Computed values

* In₂O₅Si [C2/c, #15]: HSE06 calculated minimum direct band gap 3.55 eV, calculated density 5.62 g cm⁻³, E_hull (compound itself excluded from the hull) 16 meV/atom
* CoMgN₂Sr(111̄) slab [C2/m, #12]: r²SCAN surface energy per unit area 0.77 J m-2
* arsenopyrite-type RuSbTe [P21/c]: r2SCAN+rVV10 average volume per atom 22.2 Å³ per atom
* Au₃In₅Pr₂ [Cmc2₁, #36]: r²SCAN (remark: 4f moments left out) net magnetization 0.00 μB per atom